Q: What does PET-OMAD-S (machine-learned potential) give for Pd1 Sc2 Si2(100) (P4/mbm) (9.5-Å-thick slab)?
A: The surface energy is 1.74 J/m².